Simulation summary

Ga1 Nb2 Sb2 Sn1 (P-4m2) was studied in PBEsol (remark: without LO-TO splitting), where its highest optical phonon frequency at Γ equals 237 1/cm.
Within PBEsol, Li1 Na3 O4 Sr2 (Cm) (+2% biaxial strain in the (100) plane, other dimensions held) (remark: without LO-TO splitting) is found to have a highest optical phonon frequency at Γ of 451 1/cm.
Within PET-MAD-S 1.6 (machine-learned potential), Ge3S2Te (P-3m1) (remark: without LO-TO splitting) is found to have a highest optical phonon frequency at Γ of 227 1/cm.
K2Na2OSe (P4mm) (+1.6% biaxial strain in the (100) plane, other dimensions held) was studied in PBEsol (remark: without LO-TO splitting), where its highest optical phonon frequency at Γ equals 244 1/cm.
Ir2 Ru1 W1 (Cmcm) was studied in PBEsol (remark: without LO-TO splitting), where its highest optical phonon frequency at Γ equals 244 1/cm.
Ta1 W1 (Cmme) was studied in PBEsol (remark: without LO-TO splitting), where its highest optical phonon frequency at Γ equals 202 1/cm.
Within PBEsol, Mn3 Mo1 (Immm) (remark: without LO-TO splitting) is found to have a highest optical phonon frequency at Γ of 295 1/cm.
Within PET-MAD-S 1.6 (machine-learned potential), Cd3 Hg3 Se5 Te1 (P3m1) (remark: without LO-TO splitting) is found to have a highest optical phonon frequency at Γ of 185 1/cm.
Bi2 F1 O4 Tl1 (C2/m) was studied in PBEsol (remark: without LO-TO splitting), where its highest optical phonon frequency at Γ equals 465 1/cm.
In1 Mg1 Zn1 (P-62m) was studied in HSE06 (remark: without LO-TO splitting), where its highest optical phonon frequency at Γ equals 200 1/cm.
In2 N4 Sc1 Y1 (P4/mmm) was studied in PET-OMAD-S (machine-learned potential) (remark: without LO-TO splitting), where its highest optical phonon frequency at Γ equals 491 1/cm.
Sc4Zr2Al2ON (I4/mmm) (on the lattice of Sc4Zr2In2ON) was studied in PBEsol (remark: without LO-TO splitting), where its highest optical phonon frequency at Γ equals 544 1/cm.
Cu1 Ga1 Hg2 Se4 (I-4) (+2.25% shear strain between [110] and [001]) was studied in r²SCAN (remark: without LO-TO splitting), where its highest optical phonon frequency at Γ equals 239 1/cm.
Within PBEsol, Ti4AgAl3 (I4/mmm) (remark: without LO-TO splitting) is found to have a highest optical phonon frequency at Γ of 353 1/cm.
SrCu2O3 (Pmmn) (-1% uniaxial strain along [001]) was studied in r²SCAN (remark: doubtful: the result may have an error that comes from the set-up or the analysis; without LO-TO splitting), where its highest optical phonon frequency at Γ equals 593 1/cm.
Within PBEsol, O6 S1 Sb2 (C2/c) (-2.25% biaxial strain in the (010) plane) (remark: without LO-TO splitting) is found to have a highest optical phonon frequency at Γ of 1109 1/cm.
Within EAM (force field), Cu3 Ta1 (Pm-3m) (on the lattice of TaCo3) (remark: without LO-TO splitting) is found to have a highest optical phonon frequency at Γ of 280 1/cm.
Ge2 Nb1 Rh3 (P4/mmm) was studied in PBEsol (remark: without LO-TO splitting), where its highest optical phonon frequency at Γ equals 222 1/cm.
Within PBEsol, Br2 H1 I1 Rb4 (P2/m) (remark: without LO-TO splitting) is found to have a highest optical phonon frequency at Γ of 374 1/cm.
Within HSE06, TiPtCu2 (P4/mmm) (remark: doubtful: a missing or small moment may come from starting with too little spin, or none; without LO-TO splitting) is found to have a highest optical phonon frequency at Γ of 239 1/cm.
Within PET-OMAD-S (machine-learned potential), Sc1 W5 (Cmmm) (remark: without LO-TO splitting) is found to have a highest optical phonon frequency at Γ of 280 1/cm.
I1 La1 N2 Th1 (P21/m) (at 3 GPa) was studied in r²SCAN (remark: without LO-TO splitting), where its highest optical phonon frequency at Γ equals 612 1/cm.
Within r²SCAN, L12 Pt3Ga (remark: without LO-TO splitting) is found to have a highest optical phonon frequency at Γ of 194 1/cm.
Within PBEsol, Ge1 O8 Si2 Ti1 (Immm) (+1.6% biaxial strain in the (001) plane) (remark: without LO-TO splitting) is found to have a highest optical phonon frequency at Γ of 864 1/cm.